{"formula": "a free-standing (001) film of 6 cation layers cut from tetragonal (P42/nmc) ZrO2", "case": "indexed on a 3.6 × 3.6 × 5.2 Å cell, with 2 HF taken up on each face per 26 Å² cell", "xc": "r2SCAN+rVV10", "remark": "not checked against measurements; it may have no barrier to the lower form; only metastable", "specific surface energy (mean of both faces, relative to the crystal and free HF at 0 K) [J/m²]": -0.54, "energy with respect to the bulk monoclinic (P21/c) phase and isolated HF at 0 K [meV per cation]": -83.5, "binding energy per adsorbed HF relative to the pristine film (negative for favorable binding) [eV]": -1.763, "relative energy (vs. this slab's lowest-energy structure found) [meV per cation]": 121}
{"formula": "substrate-free HfO₂ film 5 cation layers thick, cut parallel to the (111) plane of the monoclinic P21/c crystal", "case": "4 O replaced by NH on each surface per 49 Å² cell", "xc": "PBEsol on r2SCAN+rVV10 geometries", "remark": "not checked against measurements", "specific surface energy (mean of both faces, relative to the crystal and free NH3 and H2O at 0 K) [J/m²]": 2.69, "E_rel w.r.t. bulk monoclinic P21/c, NH₃(g) and H₂O(g) at 0 K [meV per cation]": 816.3, "E(products) − E(reactants) per O replaced by NH when the bare slab reacts with NH₃ and liberates H₂O [eV]": 0.978}
{"formula": "free-standing (112) slab of tetragonal (P42/nmc) Hf₀.₅Zr₀.₅O₂ with 8 cation layers", "case": "cations ordered in alternating Hf and Zr planes, 1 HF added to each face of the 37 Å² surface cell, Miller indices for a 3.6 × 3.6 × 5.2 Å cell", "xc": "one-shot HSE06 on r2SCAN+rVV10 orbitals and geometries", "remark": "not checked against measurements; it may have no barrier to the lower form; only metastable", "specific surface energy (mean of both faces, relative to the crystal and free HF at 0 K) [J/m²]": 0.34, "energy with respect to the bulk monoclinic (P21/c) phase and isolated HF at 0 K [meV per cation]": 224.2}